- hexagonal Cr₂SbTe(112̄0) slab (P6̄m2), 6.0 Å thick: HSE largest spin moment on one atom 3.892 μB